DFT results

| Formula | Space group | Functional | Result |
|---|---|---|---|
| MgCd₂Sn₂Se₅ | No. 166 | SevenNet-l3i5 (machine-learned potential) | shear modulus (Hill average) 22.57 GPa; Young's modulus (Hill average) 59.77 GPa; elastic constant C11 84.34 GPa; elastic constant C12 41.03 GPa; elastic constant C13 43.53 GPa; elastic constant C33 84.82 GPa |
| Na₂CdSnSSe₃ | No. 8 | r²SCAN | shear modulus (Hill average) 6.83 GPa; Young's modulus (Hill average) 19.15 GPa; Poisson's ratio (Hill average) 0.401; longitudinal speed of sound in a polycrystal 3.280 km/s; transverse speed of sound in a polycrystal 1.334 km/s |